DFT results

* m-HfO2, oxygen divacancy (V_O–V_O), charge -3, spin 1/2, on the O site with 4 Hf at a mean 2.20 Å and the O site with 4 Hf at a mean 2.20 Å, about Ci symmetry, nucleus: Hf with 6 O at 2.06 to 2.28 Å, 3.36 Å from the atom with the most spin, mean of 2 alike: r2SCAN on HSE06 geometries (remark: hardly checked against measurements for such a metal; the orbital term is left out, and may be large; the isotropic part lacks core polarization) Hf-177 isotropic HFCC 33.4 MHz, ¹⁷⁷Hf anisotropic hyperfine parameter b (A∥ = a + 2b) 2.38 MHz